Simulation summary

Task: estimate the HSE06 on r2SCAN geometries result for an In atom (bonded to 6 O; to 5 O without the defect; 2.56 Å from the defect) at interstitial H (charge -1; as a hydroxyl; nearest metals In at 2.6 Å, In at 2.6 Å, In at 2.7 Å, In at 2.7 Å and In at 3.1 Å) in amorphous In-Ga oxide (In:Ga = 3:1) (remark: such values missed their lab check, which had only other elements; a learned potential made the glass; metals trap two of the electrons, and in HSE06 such forms are almost never as stable as charge +1; includes a lasting rearrangement of the glass).
Answer: QCC C_Q for In-115 261 MHz

Q: What does r²SCAN give for an In atom (neighbours O at 2.11, 2.17, 2.20 and 2.26 Å; H at 1.92 Å; nearest metal In at 3.16 Å; 1.92 Å from the defect) at interstitial H (charge -1; as H on metal; nearest metals In at 1.9 Å, In at 2.0 Å, Zn at 2.5 Å, In at 3.0 Å and In at 3.6 Å) in amorphous In-Ga-Zn oxide (In:Ga:Zn = 10:1:1) (remark: such values missed their lab check, which had only other elements; a learned potential made the glass; usually not the lowest form at this charge)?
A: The QCC C_Q for In-115 is 204 MHz and the η_Q is 0.08.

Q: What does r²SCAN give for an In atom (with a share of the trapped electrons; neighbours O at 2.10, 2.13, 2.17 and 2.22 Å; nearest metal Zn at 2.98 Å; 1.97 Å from the defect) at an O vacancy (charge 0; the missing O was bonded to 3 In and 1 Zn; nearest metals In at 2.0 Å, In at 2.2 Å, In at 2.5 Å, Zn at 3.3 Å and In at 3.5 Å) in amorphous In-Zn oxide (In:Zn = 5:1) (remark: such values missed their lab check, which had only other elements; a learned potential made the glass; it may ionize in a larger cell)?
A: The QCC C_Q for In-115 is 193 MHz and the η_Q is 0.12.

Q: What does LAK on r2SCAN geometries give for an In atom (bonded to 6 O; to 5 O without the defect; 3.40 Å from the defect) at an O vacancy holding one H (charge -1; as H on metal; the missing O was bonded to 3 Ga; nearest metals Ga at 2.0 Å, Ga at 2.0 Å, Ga at 2.6 Å, In at 3.2 Å and Ga at 3.3 Å) in non-crystalline In-Ga oxide of metal composition In:Ga = 1:2 (remark: such values missed their lab check, which had only other elements; a learned potential made the glass; metals trap two of the electrons, and in HSE06 such forms are almost never as stable as charge +1)?
A: The QCC C_Q for In-115 is -186 MHz.

Q: What does HSE06 on r2SCAN geometries give for an In atom (bonded to 6 O; 3.59 Å from the defect) at an O vacancy holding one H (charge -1; as H on metal; the missing O was bonded to 3 In and 1 Zn; nearest metals In at 1.9 Å, Zn at 2.2 Å, In at 2.3 Å, In at 2.5 Å and Ga at 3.2 Å) in amorphous In-Ga-Zn oxide (In:Ga:Zn = 4:1:1) (remark: such values missed their lab check, which had only other elements; a learned potential made the glass; it may ionize in a larger cell; metals trap two of the electrons, and in HSE06 such forms are almost never as stable as charge +1)?
A: The QCC C_Q for In-115 is 205 MHz.

Task: estimate the LAK on r2SCAN geometries result for an In atom (bonded to 5 O; 2.68 Å from the defect) (the higher in coupling of 2 such) at interstitial H (charge -1; as a hydroxyl; nearest metals Zn at 2.5 Å, Zn at 2.6 Å, Zn at 2.6 Å, In at 2.7 Å and In at 2.7 Å) in amorphous In-Zn oxide (In:Zn = 1:2) (remark: such values missed their lab check, which had only other elements; a learned potential made the glass; it may ionize in a larger cell; metals trap two of the electrons, and in HSE06 such forms are almost never as stable as charge +1; includes a lasting rearrangement of the glass).
Answer: QCC C_Q for In-115 464 MHz

Q: What does r²SCAN give for an In atom (bonded to 6 O; to 5 O without the defect; 2.61 Å from the defect) at interstitial H (charge +1; as a hydroxyl; nearest metals Ga at 2.4 Å, In at 2.6 Å, Ga at 2.6 Å, In at 2.9 Å and In at 2.9 Å) in amorphous In-Ga-Zn oxide (In:Ga:Zn = 3:1:1) (remark: such values missed their lab check, which had only other elements; a learned potential made the glass)?
A: The QCC C_Q for In-115 is 279 MHz and the η_Q is 0.87.

Task: estimate the LAK on r2SCAN geometries result for an In atom (bonded to 5 O; 3.79 Å from the defect) at interstitial H (charge -1; as H on metal; nearest metals Zn at 1.6 Å, Ga at 1.7 Å, Zn at 3.0 Å, Ga at 3.2 Å and In at 3.3 Å) in InGaZnO₄ quenched into the amorphous state at 3 K ps⁻¹ (remark: such values missed their lab check, which had only other elements; a learned potential made the glass; usually not the lowest form at this charge).
Answer: QCC C_Q for In-115 189 MHz

Q: What does LAK on r2SCAN geometries give for an In atom (bonded to 6 O; 3.88 Å from the defect) at an O vacancy holding two H (charge +2; as one H on metal and a hydroxyl; the missing O was bonded to 2 In and 2 Zn; nearest metals In at 2.1 Å, In at 2.2 Å, Zn at 2.6 Å, Zn at 3.1 Å and Zn at 3.2 Å) in amorphous phase of In-Ga-Zn-O with 2:1:3 cation stoichiometry (remark: such values missed their lab check, which had only other elements; a learned potential made the glass)?
A: The QCC C_Q for In-115 is 166 MHz.

Q: What does r²SCAN give for an In atom (bonded to 4 O; 3.41 Å from the defect) at an O vacancy with one H 2.5 Å away (charge -1; as H on metal; the missing O was bonded to 2 In, 1 Ga and 1 Zn; the metals nearest to the vacant site are In at 1.6 Å, Ga at 1.7 Å, Zn at 2.3 Å, In at 2.6 Å and In at 3.5 Å) in amorphous phase of In-Ga-Zn-O with 2:3:1 cation stoichiometry (remark: such values missed their lab check, which had only other elements; a learned potential made the glass; metals trap two of the electrons, and in HSE06 such forms are almost never as stable as charge +1; the sign means little, as η is near 1)?
A: The QCC C_Q for In-115 is 201 MHz and the η_Q is 0.92.

Q: What does LAK on r2SCAN geometries give for an In atom (bonded to 6 O; 3.82 Å from the defect) at interstitial H (charge -1; as a hydroxyl; nearest metals Ga at 2.2 Å, Zn at 2.3 Å, In at 2.4 Å, In at 3.0 Å and In at 3.0 Å) in amorphous phase of In-Ga-Zn-O with 2:1:1 cation stoichiometry (remark: such values missed their lab check, which had only other elements; a learned potential made the glass; it may ionize in a larger cell; metals trap two of the electrons, and in HSE06 such forms are almost never as stable as charge +1)?
A: The QCC C_Q for In-115 is -133 MHz.

Task: estimate the r²SCAN result for an In atom (bonded to 6 O at 2.05 to 2.55 Å) in amorphous phase of In-Ga-Zn-O with 3:2:1 cation stoichiometry (sample 6, generated by quenching, no defect introduced) (remark: such values missed their lab check, which had only other elements; a learned potential made the glass; the sign means little, as η is near 1).
Answer: QCC C_Q for In-115 279 MHz and η_Q 0.99

Q: What does r²SCAN give for an In atom (bonded to 6 O; 2.73 Å from the defect) at interstitial H (charge -1; as a hydroxyl; nearest metals In at 2.5 Å, Ga at 2.6 Å, In at 2.6 Å, In at 2.7 Å and In at 3.3 Å) in non-crystalline In-Ga oxide of metal composition In:Ga = 2:1 (remark: such values missed their lab check, which had only other elements; a learned potential made the glass; metals trap two of the electrons, and in HSE06 such forms are almost never as stable as charge +1)?
A: The QCC C_Q for In-115 is -283 MHz and the η_Q is 0.53.

Task: estimate the r²SCAN result for an In atom (bonded to 6 O at 2.12 to 2.23 Å) (the higher in coupling of 2 such) in am-In₂O₃ (sample 6, generated by quenching, no defect introduced) (remark: such values missed their lab check, which had only other elements; a learned potential made the glass).
Answer: QCC C_Q for In-115 96 MHz and η_Q 0.41

Q: What does r²SCAN give for an In atom (bonded to 6 O; 3.46 Å from the defect) at an O vacancy holding one H (charge +1; as H on metal; the missing O was bonded to 3 Ga; nearest metals Ga at 2.0 Å, Ga at 2.1 Å, Ga at 2.2 Å, In at 3.5 Å and In at 3.7 Å) in non-crystalline In-Ga oxide of metal composition In:Ga = 1:5 (remark: such values missed their lab check, which had only other elements; a learned potential made the glass)?
A: The QCC C_Q for In-115 is 175 MHz and the η_Q is 0.72.

Task: estimate the LAK on r2SCAN geometries result for an In atom (neighbours O at 2.10, 2.20, 2.23, 2.24 and 2.25 Å; H at 1.96 Å; nearest metal Zn at 3.08 Å; 1.96 Å from the defect) at an O vacancy with one H 4.4 Å away (charge -1; as H on metal; the missing O was bonded to 3 In; the metals nearest to the vacant site are In at 1.5 Å, In at 2.2 Å, Ga at 2.5 Å, In at 2.7 Å and In at 3.5 Å) in amorphous phase of In-Ga-Zn-O with 3:1:2 cation stoichiometry (remark: such values missed their lab check, which had only other elements; a learned potential made the glass; it may ionize in a larger cell; metals trap two of the electrons, and in HSE06 such forms are almost never as stable as charge +1; includes a lasting rearrangement of the glass).
Answer: QCC C_Q for In-115 -154 MHz and η_Q 0.41